Simulation summary

| formula | symmetry | functional | long-wavelength refractive index | ion-clamped dielectric constant | RI at 589 nm | birefringence in the long-wavelength limit | birefringence value (Δn) at λ = 589 nm | photon energy at which the direct absorption coefficient reaches 1 μm⁻¹ [eV] |
|---|---|---|---|---|---|---|---|---|
| RbMgAlSb2 | No. 12 | r²SCAN+rVV10 shifted to the HSE06 gap | 2.91 | 8.49 | 3.50 | 0.161 | 0.328 | 1.46 |